Simulation summary

Task: estimate the r2SCAN meta-GGA result for HgZn6Te7 in R3m.
Answer: formation energy -0.50 eV per atom

Q: What does DFT (PBEsol) give for Rb$_{2}$HgSnSe$_{4}$ in I$\bar{4}$2m?
A: The volume is 29.9 Å³ per atom.

Q: What does MACE-MPA-0 (machine-learned potential) give for Mg2LaBiO6 in R3?
A: The bulk modulus is 101 GPa.

Task: estimate the r2SCAN meta-GGA result for WMo2Ni in R-3m.
Answer: density 12.25 g/cm³, mean distance to the nearest neighbour 2.667 Å, lattice constant a 2.712 Å, lattice constant c 27.75 Å and mean distance from the W site to its 12 nearest neighbours 2.824 Å

Task: estimate the DFT (PBEsol) result for Fe$_{2}$NiZnC in P4/mmm (up-up-down spin configuration).
Answer: net magnetic moment 0.19 μB per atom

Q: What does HISS give for Fe3Pd4Si in I4/mmm (remark: not the ground state)?
A: The largest spin moment on one atom is 3.704 μB.

Task: estimate the PBEsol+D3(BJ) result for C$_{6}$H$_{2}$B$_{2}$Cl$_{2}$Se$_{4}$ in P$\bar{1}$ (under 2 GPa pressure).
Answer: calculated smallest direct gap 2.927 eV

Q: What does DD-r2SCANH give for Cs$_{2}$NaFeClF$_{5}$ in I4mm?
A: The calculated band gap is 6.89 eV.